| compound | system | theory | remark | QTAIM charge of the attacked Ti center [e] | q_Bader(leaving O) [e] | q_Bader(O of the molecule) [e] | Bader charge of the transferred hydrogen [e] |
|---|---|---|---|---|---|---|---|
| TiO2 (amorphous) | reaction Ti-O + H2O → Ti-OH + H-O of one molecule with one Ti-O bond, at one 1.92 Å bond picked for a low transition state, with the attacked Ti bonded to 5 O, and the leaving O to 3 Ti at angles of 105° and 114° to the bond, in the product | r²SCAN+rVV10 | a learned potential made the glass; other bonds change too; the attacked bond doesn't fully break | 2.34 | -1.32 | -1.24 | 0.68 |
| TiSi2O6 (amorphous) | reaction Ti-O + H2O → Ti-OH + H-O of one molecule with one Ti-O bond, at one 1.8 Å bond picked as typical, with the attacked Ti bonded to 5 O, and the leaving O to 1 Si and 1 Ti at an angle of 123° to the bond, in the product | r²SCAN+rVV10 | a learned potential made the glass; other bonds change too; the attacked bond doesn't fully break | 2.32 | -1.47 | -1.25 | 0.67 |